Simulation summary

Calculations on CrTiHfN3 (space group I4mm) (+4.5% shear strain between [110] and [001]) with CHGNet 0.3.0 (machine-learned potential) yield a strain energy of 2.818 meV per atom and a shear stress component of 2.000 GPa.
With rev-vdW-DF2, we obtain for hexagonal WSbBr (space group P-6m2, hexagonal) a volumetric mass density of 9.619 g/cm3, an average nearest-neighbor distance of 2.751 angstrom, a unit-cell edge length a of 3.219 angstrom, a c of 14.83 angstrom and a mean distance d_avg of the 3 nearest atoms from the Sb site of 2.819 angstrom.
With DFT (PBEsol), we obtain for monoclinic NaTlSb2Se4 (space group C2/m, monoclinic) (uniaxial ε_[001] = +2%, ε⊥ = 0) a strain energy of 2.220 meV per atom and a σ (uniaxial, tension positive) of 1.367 GPa.
Calculations on Ta3AlC2 MAX phase (+3% [0001] uniaxial strain) with DFT (PBE) yield a mean density of states in a window of roughly ±0.4 eV centred on EF of 0.174 states/eV per atom.